Computed values

According to r2SCAN meta-GGA, MgZrZnGa intermetallic (space group Pmmm) has an interband ε2 (0.5 eV) of 26, an interband ε2 (0.75 eV) of 25, an interband ε2 (1 eV) of 19, an interband ε2 (1.25 eV) of 18, an interband ε2 (1.5 eV) of 16 and an interband ε2 (2 eV) of 15.
At the r²SCAN+rVV10 shifted to the HSE06 gap level, Mg₅Al(OH)₁₃·4H₂O (space group P1) shows a refractive index at 589 nm (at 3° from a) of 1.49, a refractive index at 589 nm (nearly perpendicular to the ab plane) of 1.50 and a refractive index at 589 nm (nearly perpendicular to the ac plane) of 1.52.
According to r²SCAN+rVV10, C₅H₅NO₂ (space group P2₁2₁2₁) has a mean Bader charge (C) of 0.48 e, a mean Bader charge (H) of 0.29 e, a mean Bader charge (O) of -1.26 e and a mean Bader charge (N) of -1.36 e.
At the r2SCAN meta-GGA level, Sr₂Ag₃ZnAl₄ intermetallic (space group P4̄m2) shows a field gradient Vzz (Sr) of 1.93 ×10²¹ V/m², a field gradient's asymmetry (Sr) of 0.19, a quadrupole coupling size (Sr) of 14.2 MHz, a highest NQR line (Sr) of 2.36 MHz, a field gradient Vzz (Zn) of -1.22 ×10²¹ V/m² and a field gradient's asymmetry (Zn) of 0.00.
According to r2SCAN meta-GGA, Pt₄Ba₂Ge₃As (space group P4̄m2) has a reflectance (450 nm) of 39 %, a reflectance (550 nm) of 56 %, a reflectance (633 nm) of 59 % and a reflectance (650 nm) of 60 %.
According to r2SCAN meta-GGA, LaMgAl₃ intermetallic (space group I4̄m2) has a formation energy of -0.4 eV/atom.
At the r2SCAN meta-GGA level, Rh₅Pt₆Zn intermetallic (space group Immm) shows a states at Fermi level with spin-orbit coupling of 1.26 per eV per atom and a cohesive energy with spin-orbit coupling of 5.01 eV/atom.
According to r²SCAN+U shifted to the HSE06 gap, Ca2FeAl2Si4BO16 (space group P-1) has a refractive index at long wavelengths of 1.71, an electronic permittivity of 2.93, a refractive index at 589 nm of 1.74, a birefringence at long wavelengths of 0.029, a birefringence at 589 nm of 0.039 and an onset of direct absorption at 1 per μm of 2.57 eV.
According to r²SCAN + SOC, the barium gold tin sulfide BaAu₂SnS₄ (space group I222) has a r2SCAN gap with the coupling of 0.99 eV.
According to HSE06 hybrid DFT, KClO₂ (potassium chlorite) (space group Cmcm) has a calculated least direct gap of 4.73 eV and a calculated band gap with spin-orbit coupling of 3.97 eV.
According to r2SCAN meta-GGA, RuRh₉Pt₂ intermetallic (space group P4/mmm) has a unscreened plasma energy of free electrons of 7.33 eV, a least unscreened plasma energy over polarisations of 6.40 eV, a lowest plasmon of 8.96 eV, a plasmonic quality −ε1/ε2 at 633 nm of 1.1, a sunlight absorbed by an opaque piece of 17 % and a daylight through a 10 nm film of 10 %.
According to r2SCAN meta-GGA, Mg₃Zn₂In₂ intermetallic (space group C2/m) has a formation energy of -0.1 eV/atom.
At the r²SCAN+U level, MgSc2VO6 (space group P1) shows a mean Bader charge (Mg) of 1.76 e, a mean Bader charge (Sc) of 2.10 e, a mean Bader charge (V) of 2.21 e and a mean Bader charge (O) of -1.36 e.
According to r2SCAN meta-GGA, Ta₃In intermetallic (space group P4/mmm) has a reflectance (450 nm) of 52 %, a reflectance (550 nm) of 49 %, a reflectance (633 nm) of 54 % and a reflectance (650 nm) of 55 %.
At the r2SCAN meta-GGA level, Sc₃MgPd₁₂ intermetallic (space group P4/mmm) shows a unscreened plasma energy of free electrons of 4.46 eV, a least unscreened plasma energy over polarisations of 3.88 eV, a lowest plasmon of 8.92 eV, a sunlight absorbed by an opaque piece of 43 %, a daylight through a 10 nm film of 12 % and a width of hyperbolic range of 0.00 eV.
At the r2SCAN meta-GGA level, ScAg₂Ga₂ intermetallic (space group R3̄m) shows an interband ε2 (0.5 eV) of 40, an interband ε2 (0.75 eV) of 34, an interband ε2 (1 eV) of 32, an interband ε2 (1.25 eV) of 36, an interband ε2 (1.5 eV) of 28 and an interband ε2 (2 eV) of 16.
At the r2SCAN meta-GGA level, NiCu₈Au₂ intermetallic (space group C2/m) shows a states at Fermi level with spin-orbit coupling of 0.35 per eV per atom.
According to r2SCAN meta-GGA, HfTiIr₂ intermetallic (space group P4/mmm) has a states at Fermi level with spin-orbit coupling of 0.82 per eV per atom and a cohesive energy with spin-orbit coupling of 6.79 eV/atom.
According to r²SCAN+rVV10, Sn₂SbSe (space group P4/mmm) has a mean Bader charge (Sn) of 0.64 e, a mean Bader charge (Sb) of -0.38 e and a mean Bader charge (Se) of -0.90 e.
According to r2SCAN meta-GGA, Pd₄Ca₂GeSb₃ (space group P4̄m2) has an electrons per atom (filled shells, Pd 4d) of 9.4, a band centre from the Fermi level (filled shells, Pd 4d) of -3.42 eV, an electrons per atom (filled shells, Ge 4s) of 1.7, a band centre from the Fermi level (filled shells, Ge 4s) of -8.15 eV, an electrons per atom (filled shells, Ge 4p) of 2.9 and a band centre from the Fermi level (filled shells, Ge 4p) of -3.17 eV.
At the r2SCAN meta-GGA level, YbBi2S4 (space group Pnma) shows a hole mass (along b) of 36 m_e.
According to r²SCAN+U shifted to the HSE06 gap, Rb2TlVOF5 (space group I4mm) has a refractive index at long wavelengths of 1.63, an electronic permittivity of 2.67, a refractive index at 589 nm of 1.66, a birefringence at long wavelengths of 0.132, a birefringence at 589 nm of 0.143 and a Abbe number of 41.
At the r2SCAN meta-GGA level, the lithium dysprosium thulium sulfide Li₄Dy₃TmS₈ (space group R3̄m) shows an electron mass (in the ab plane) of 0.49 m_e and an electron mass (along c) of 0.61 m_e.
At the r²SCAN+rVV10 level, PtBi₂ (platinum dibismuthide) (space group Pbca) shows an elastic constant (C44) of 26.2 GPa, an elastic constant (C55) of 36.7 GPa and an elastic constant (C66) of 35.1 GPa.
At the r2SCAN meta-GGA level, BaSrAmSbO6 (space group P-1) shows a magnetisation of 0.46 T.
According to r²SCAN shifted to the HSE06 gap, the silver indium fluoride AgInF₅ (space group Immm) has a calculated onset above band gap of 0.24 eV, an onset of direct absorption at 10 per μm of 3.04 eV, a direct absorption at 589 nm of 0.00 per μm and an efficiency of an ideal solar cell 0.5 μm thick by direct absorption of 5.8 %.
At the r2SCAN meta-GGA level, the scandium molybdenum boride ScMoB₃ (space group Cmcm) shows a mean Bader basin volume (Sc) of 8.7 Å³, a mean Bader basin volume (Mo) of 13.4 Å³ and a mean Bader basin volume (B) of 9.2 Å³.
According to r²SCAN shifted to the HSE06 gap + SOC, the rubidium lead beryllium fluoride Rb₂PbBe₂F₈ (space group R3̄m) has a refractive index at 589 nm (across c) of 1.55 and a refractive index at 589 nm (along c) of 1.56.
At the r2SCAN meta-GGA level, Pd₆SnBi intermetallic (space group P4/mmm) shows a mean Bader charge (Pd) of -0.25 e, a mean Bader charge (Sn) of 0.87 e and a mean Bader charge (Bi) of 0.66 e.
According to r2SCAN meta-GGA, Eu-151 Moessbauer spectrometry of europium ytterbium cobalt carbide Eu₂YbCoC₄ (space group C2/m) has an isomer shift against EuF3 (Eu) of -8.3 mm/s, a quadrupole coupling (Eu) of -11.23 mm/s and a field gradient Vzz (Eu) of -8.94 ×10²¹ V/m².
According to r2SCAN meta-GGA, the barium palladium silicide Ba₄PdSi₃ (space group Pmm2) has a bulk modulus of 30 GPa.
According to r2SCAN meta-GGA, the calcium zinc germanide Ca₃Zn₄Ge₄ (space group Immm) has a formation energy of -0.5 eV/atom.